substitutional In on the Ti site in amorphous TiN, arithmetic mean over sites by r²SCAN (remark: not checked against measurements; a learned potential made the glass; sites were chosen for an easy hop of the host's atom) -> defect-pair binding energy with a neighbouring V_Ti (positive: attractive, negative: repulsive) 0.17 eV